Simulation summary

Al4As3Sb [Pmm2], -0.5% biaxial strain in the (001) plane by r²SCAN => lowest optical phonon at the zone centre (negative if imaginary) 72.46 cm⁻¹, mean lattice thermal conductivity at 300 K 51.65 W/(m K), mean lattice thermal conductivity at 300 K with a single isotope of each element 52.49 W/(m K)
bridgmanite (magnesium metasilicate) by MACE-MPA-0 (machine-learned potential) => lowest optical phonon at the zone centre (negative if imaginary) 146.1 cm⁻¹
FrK3Br4 [Cmmm], cell parameters taken from FrRb3Br4 by PET-MAD-S 1.6 (machine-learned potential) => lowest optical phonon at the zone centre (negative if imaginary) 30.40 cm⁻¹
AgPbP [R3m] by r²SCAN => lowest optical phonon at the zone centre (negative if imaginary) 45.39 cm⁻¹
tin monophosphide [C2/m] by rVV10 => lowest optical phonon at the zone centre (negative if imaginary) 51.07 cm⁻¹
KHBr2 [R-3m], -1.2% uniaxial strain along [1-100] by PET-OMat-S (machine-learned potential) => lowest optical phonon at the zone centre (negative if imaginary) 50.76 cm⁻¹
AuSn2 [Pnnm] by BEEF-vdW (remark: doubtful: it relaxed to a cell whose proportions differ from the given one's by over 8%) => lowest optical phonon at the zone centre (negative if imaginary) 37.32 cm⁻¹
TiS [P63/mmc], -1.2% uniaxial strain along [1-100] by HSE => lowest optical phonon at the zone centre (negative if imaginary) 257.0 cm⁻¹